Calculated properties

Within r²SCAN+SOC, Rh8AgAu in P2/m is found to have a density of states within about 0.2 eV of the Fermi level of 1.205 states/eV per atom.
Cu4Si in I4/m (uniaxial [110] strain of -1%) was studied in DFT-HSE06, where its density of states within about 0.2 eV of the Fermi level equals 0.182 states/eV per atom.
Ti4MoCu3 in P4/mmm (-2.4% uniaxial strain along [100], other dimensions held) was studied in DFT-r2SCAN, where its density of states within about 0.2 eV of the Fermi level equals 0.779 states/eV per atom, its spin polarisation near the Fermi level equals 1.36 %, its largest spin moment on one atom equals 0.746 μB, its energy relative to the unstrained cell equals 6.317 meV/atom and its uniaxial stress, positive in tension equals -5.218 GPa.
Within DFT-PBEsol, Nb2VC in P6_3/mmc is found to have a density of states within about 0.2 eV of the Fermi level of 0.903 states/eV per atom, a spin polarisation near the Fermi level of 2.14 % and a largest spin moment on one atom of 1.171 μB.
TiPtSe2Te2 in P3m1 was studied in r²SCAN+D3(BJ), where its density of states within about 0.2 eV of the Fermi level equals 0.293 states/eV per atom.
Within DFT-HSE06, Ta4SnC2As in P-6m2 (+2.4% biaxial strain in the (0001) plane, other dimensions held) is found to have a density of states within about 0.2 eV of the Fermi level of 0.281 states/eV per atom, an energy relative to the unstrained cell of 23.32 meV/atom and a mean in-plane stress, positive in tension of 10.12 GPa.
LaCoSb in I4_1md was studied in OFR2, where its density of states within about 0.2 eV of the Fermi level equals 1.089 states/eV per atom.
HfPt3 in Pm-3m (on the lattice of CrPt3) was studied in MN15-L, where its density of states within about 0.2 eV of the Fermi level equals 0.066 states/eV per atom.
Ba2RhPdSn4 in Amm2 was studied in AM05 (remark: doubtful: the k-mesh, or the interpolation on it, may be too coarse), where its density of states within about 0.2 eV of the Fermi level equals 0.461 states/eV per atom.
Within DFT-r2SCAN, Hf2Zr4FeSn2 in Amm2 is found to have a density of states within about 0.2 eV of the Fermi level of 0.962 states/eV per atom, a shear modulus (Hill average) of 59.64 GPa, a Young's modulus (Hill average) of 153.1 GPa, a Poisson's ratio (Hill average) of 0.283, a longitudinal speed of sound in a polycrystal of 4.716 km/s and a transverse speed of sound in a polycrystal of 2.593 km/s.
TaV2C2 in Immm was studied in r²SCAN-L, where its density of states within about 0.2 eV of the Fermi level equals 0.501 states/eV per atom.
AgNi2VS4 in P-42m (+1% biaxial strain in the (001) plane) was studied in DFT (LDA) (remark: doubtful: the smearing may have much effect on the result), where its density of states within about 0.2 eV of the Fermi level equals 1.169 states/eV per atom and its largest spin moment on one atom equals 0.000 μB.
Within DFT-PBEsol, Cu3Au-type Pt3Sn is found to have a density of states within about 0.2 eV of the Fermi level of 0.306 states/eV per atom and a mean Fermi velocity of 3.082 10⁵ m/s.
Within TM, Ti4W5 in P-3m1 (biaxial ε∥ = +2%, (10-10) plane) is found to have a density of states within about 0.2 eV of the Fermi level of 1.363 states/eV per atom.
Within rSCAN, Co3Pt2PdNi2 in Pmmm (+2.4% strain along [001], no Poisson relaxation) is found to have a density of states within about 0.2 eV of the Fermi level of 0.826 states/eV per atom, a spin polarisation near the Fermi level of -64.66 % and a largest spin moment on one atom of 2.154 μB.
NbAu2 in P6/mmm (biaxial ε∥ = +1%, (0001) plane) was studied in WC, where its density of states within about 0.2 eV of the Fermi level equals 0.333 states/eV per atom.